Computed values

At the HISS level, ScZnRhO4 (Imma) (+0.75% biaxial strain in the (100) plane) shows a theoretical smallest direct gap of 3.696 eV.
At the PBE0 level, chalcopyrite CuGaSe2 shows a theoretical band gap of 2.02 eV. Experimentally, it has a band gap of 1.68 eV (bulk).
According to GFN1-xTB (tight binding), cubic InAl3As4 (P-43m) (-0.8% uniaxial deformation along [001]) has an energy relative to the unstrained cell of 0.150 meV/atom and a uniaxial stress, positive in tension of -0.258 GPa.
At the DFT-PBEsol level, YScO2S (P4mm) shows a hole mass (harmonic mean over directions) of 0.877 m_e, a shear modulus (Hill average) of 36.03 GPa, a Young's modulus (Hill average) of 97.15 GPa, an elastic constant C11 of 200.5 GPa and an elastic constant C12 of 64.85 GPa.